formula; symmetry; method; atomic volume [A^3/atom]
Cu₂In₂TiS₄; P4₂/mcm; r²SCAN+rVV10; 21.4
RbMoF₄; P2₁/c; r2SCAN meta-GGA; 17.1
SiPO₃N; P1; r2SCAN meta-GGA; 13.5
LiPtTe; F-43m; r²SCAN+rVV10; 19.3